[rev-vdW-DF2] VPtSe4 (P-3m1): volumetric mass density = 7.487 g/cm3, nearest-neighbor distance averaged over all atoms = 2.525 Å, lattice parameter a = 3.635 Å, lattice constant c = 10.89 Å, avg. NN distance at the V site (6 neighbors) = 2.541 Å
[DFT (PBE)] orthorhombic ordered Ga0.5Al0.5P0.5Sb0.5 (Pmm2, orthorhombic): volumetric mass density = 4.110 g/cm3, nearest-neighbor distance averaged over all atoms = 2.491 Å, lattice parameter a = 4.137 Å, b-axis lattice constant = 4.143 Å, lattice constant c = 5.879 Å, avg. NN distance at the P site (4 neighbors) = 2.449 Å